Simulation summary

With r²SCAN on r²SCAN+rVV10 geometries, we obtain for a vacuum-separated ZrO2 (101) slab containing 8 cation planes and constructed from the non-centrosymmetric orthorhombic structure (space group Pca2_1) (polar c axis, 2 O replaced with F (2 F per O) on each face of a 37 Å² surface cell) (remark: not checked against measurements) a total energy of the corresponding bulk phase relative to the bulk m-phase (P21/c) of 50.0 meV per cation.
With r²SCAN, we obtain for an O atom (neighbours Ga at 1.82 Å (which has 3 O), Zn at 2.01 Å (4 O), In at 2.06 Å (6 O); 2.92 Å from the defect) at an O vacancy (charge +1; the missing O was bonded to 1 Ga and 2 Zn; nearest metals Ga at 1.8 Å, Zn at 2.0 Å, Zn at 2.2 Å, Zn at 3.0 Å and Ga at 3.6 Å) in amorphous InGaZnO4 of low density (5.24 g/cm³) (remark: a learned potential made the glass; this form is never the stable one in HSE06) an atomic s spin population ρ_s in the PAW sphere of 0.006 electrons and a p-projected spin density integrated over the atomic PAW sphere of 0.094 electrons.
With RPBE-D3//r²SCAN+rVV10, we obtain for Si(OEt)4 adsorbed on 4H-SiC(0001), with one OH on each top Si atom (not dissociated, surface concentration 0.56E14 cm-2) (remark: not checked against measurements; an idealized termination) a binding energy to the surface (negative if bound) of -0.79 eV.
Calculations on the reaction MoF6 → MoF5* + F* on non-crystalline Al2O3 with an areal fluorine density of 7.2 atoms nm⁻² (1.11 nm² surface unit cell, gas-phase pressure of 10 Pa) with transition-state theory on r²SCAN+rVV10 (remark: this method missed its lab check on sticking probabilities; a lower, reacted state exists; includes a rearrangement of the surface; one patch of a glass that a learned potential made; the product can fall back, so it assumes a further step that takes 1 s; the slab has a lower form) yield a base-10 logarithm of the per-site net rate in s⁻¹ at 150 °C, assuming no competing reactions of 0.1, a base-10 logarithm of the per-site net rate in s⁻¹ at 250 °C, assuming no competing reactions of 0.3, a base-10 logarithm of the per-site net rate in s⁻¹ at 350 °C, assuming no competing reactions of 0.5 and a base-10 logarithm of the per-site net rate in s⁻¹ at 450 °C, assuming no competing reactions of 0.5.
With PBEsol ΔSCF on r²SCAN+rVV10 geometries, we obtain for a C atom (in a molecule with no bond to the surface; bonded to H and 2 C; one of 2 alike) of intact adsorbed pyrrole on α-cristobalite SiO2(101) with 4.9 single silanols per nm² (coverage 0.61 per nm²) (remark: not checked against measurements) a core-level C 1s binding-energy shift (relative to C bonded to H and 2 C in gaseous pyrrole) of -0.03 eV.
With DD-PBE0 on HSE06 geometries, we obtain for an oxygen divacancy in cubic Y2O3 [No. 206] (q = -1, S = 1/2, approximately C2 symmetry) a sum of O atomic spin populations of 0.30 electrons and a sum of Y atomic spin populations of 0.70 electrons.
Calculations on the reaction Cl* + SiH3* → SiH3Cl (ligand's removal by a reducing agent's fragment; following SiH3Cl → SiH3* + Cl*; the grafted Si is bonded to three Mo of the surface) on Mo(110) clean surface (lateral cell area of 1.12 nm²) with r²SCAN+rVV10 (remark: not checked against measurements) yield an energy of reaction to the separated products of 3.93 eV.
With PBEsol on r²SCAN geometries, we obtain for 1/6[11-2](111) slip in tetragonal AlTi [No. 123] (2% in-plane biaxial compression) (remark: not checked against measurements) an unstable stacking fault energy γ_usf with relaxation only normal to the slip plane of 311 mJ/m² and a generalized stacking fault energy (GSFE) at the end of the slip path, relaxed only normal to the fault plane of 190 mJ/m².